Simulation summary

| formula | system | functional | remark | O 1s XPS binding energy shift (initial-state approximation) referenced to the mean of all O sites in the defect-free film [eV] | initial-state oxygen 1s core-electron binding energy minus that of the same atom without the defect [eV] |
|---|---|---|---|---|---|
| amorphous form of InGaZnO4 | O atom (bonded to 1 Ga and 3 Zn; 2.94 Å from the defect) at an O vacancy (charge 0; the missing O was bonded to 3 In and 1 Zn; nearest metals Zn at 1.6 Å, In at 2.0 Å, In at 2.3 Å, In at 2.5 Å and Zn at 3.0 Å) | DFT (r2SCAN) | not checked against measurements; a learned potential made the glass; with the core hole its sign may differ | 0.79 | 0.01 |